DFT results

With harmonic transition-state theory on r2SCAN+rVV10//rev-vdW-DF2, we obtain for the reaction Si3H8* + Cl* → SiH3SiH2SiH2* + HCl* on Si-terminated CoSi2(111) (remark: the same calculation in rev-vdW-DF2 missed its lab check on barriers; a pose with a barely broken bond is lower; a lower path, on which other bonds change too, may exist; DFT didn't follow the whole path) a log10 of the backward rate constant in site⁻¹ s⁻¹ at 300 °C and unit coverages of 5.5.
Calculations on SiMe3(NHSiMe3) adsorbed on bare monoclinic WO3(001) (adsorbed as the whole molecule, 0.92 per square nanometre) with r2SCAN+rVV10 (remark: the gap nearly closes, so it's sensitive to the cell and method; at best metastable, as a reacted form is lower in r2SCAN+rVV10) yield an adsorption-induced deformation energy of the surface of 0.10 eV, a deformation energy of the adsorbate of 0.15 eV, an adsorbate-surface interaction energy E_int at the adsorbed geometry of -1.27 eV and a change in nonlocal dispersion energy on adsorption of -0.58 eV.
With RPBE//r2SCAN+rVV10, we obtain for initially clean cubic TaN(100) after adsorption of 15.6 O atoms per nm² (in-plane supercell area: 0.77 nm2) (remark: a rebuilt layer, which a real surface needn't reach; r2SCAN+rVV10's magnetism here may be an artefact; the slab may be too thin; the starting surface has a lower form) a Φ of 5.64 eV and a ΔWF vs. unmodified surface of 2.70 eV.
Calculations on [Sr(NH3)(H2O)8]2+ (solvent: water) (tricapped trigonal prismatic, singlet) with ωB97M-V/SMD//B3LYP-D4 with no outer waters yield a Wiberg index of the strontium–ammine bond of 0.06, a lowest Sr–OH2 Wiberg bond index of 0.04 and a largest Wiberg index between strontium and any aqua ligand of 0.05.